Computed values

Q: What does RPBE at r²SCAN's lattice give for Si on C's site next to Ti on Si's site in 4H-SiC (P63mc) (4H polytype, charge -1, Cs but nearly C3v symmetry)?
A: The ⟨d(Si–Si)⟩ over 3 Si neighbors of the defect Si is 2.179 Å.

Task: estimate the PBEsol at r²SCAN's lattice result for the Si self-interstitial (Si_i) in β-Si3N4 (q = -3, C3h).
Answer: ⟨d(Si–Si)⟩ over 3 Si neighbors of the defect Si 2.361 Å